First-principles data

Crystal  Symmetry  Case  Functional  Result
Ga3AlP4  P-43m  on the lattice of Ga3AlAs4  DFT-PBEsol  mean distance to the nearest neighbour 2.453 Å; mean distance from the P site to its 4 nearest neighbours 2.454 Å
B1 NaBr  -  -1.5% biaxial strain parallel to (110), zero out-of-plane strain  DFT-r2SCAN  mean distance to the nearest neighbour 2.921 Å; shortest distance from Br to its first shell of neighbours 2.921 Å; longest distance from Br to its first shell of neighbours 2.944 Å
rhombohedral tantalum hafnium carbide TaHfC2  R-3m, no. 166  same cell size and shape as TaNbC2  DFT-PBEsol  mean distance to the nearest neighbour 2.211 Å; mean distance from the Hf site to its 6 nearest neighbours 2.248 Å
rhombohedral intermetallic AgAl3  R-3m, no. 166  same cell size and shape as NiAl3  DFT-PBEsol  mean distance to the nearest neighbour 2.617 Å; mean distance from the Ag site to its 6 nearest neighbours 2.618 Å
trigonal scandium aluminum nitride ScAl2N3  P3m1, no. 156  same cell size and shape as GaAl2N3  DFT-PBEsol  mean distance to the nearest neighbour 1.872 Å; mean distance from the Sc site to its 4 nearest neighbours 1.991 Å
tetragonal intermetallic Pt2CuIn  P4/mmm, no. 123  same cell size and shape as Pt2CuAl  DFT-r2SCAN  mean distance to the nearest neighbour 2.644 Å; mean distance from the In site to its 12 nearest neighbours 2.698 Å
rock-salt PbTe  Fm-3m, no. 225  +2.25% biaxial strain parallel to (001), zero out-of-plane strain  DFT-PBEsol  mean distance to the nearest neighbour 3.221 Å; shortest distance from Te to its first shell of neighbours 3.221 Å; longest distance from Te to its first shell of neighbours 3.294 Å
hexagonal diamond Si  P63/mmc  +3% biaxial strain in the (10-10) plane, other dimensions held  DFT-r2SCAN  mean distance to the nearest neighbour 2.377 Å; shortest distance from Si to its first shell of neighbours 2.377 Å; longest distance from Si to its first shell of neighbours 2.433 Å